[r2SCAN+rVV10] Cl-covered Ru(10-10) (6.5 Cl atoms per nm² on the terrace), etch step *RuO2 + *Cl → RuO2Cl(g) (the Ru is an adatom, and takes Cl from the terrace), lateral cell area of 0.92 nm² (remark: r2SCAN+rVV10's magnetism here may be an artefact): interatomic Ru-Cl distance in the activated complex (bond made by the reaction) = 2.36 Å, Ru–Cl distance at the saddle point, shorter of two bonds broken by the reaction = 3.21 Å, r‡(Ru-Cl), longer of two cleaved bonds = 4.49 Å, lower bound on the magnitude of the transition-state imaginary frequency = 82 cm-1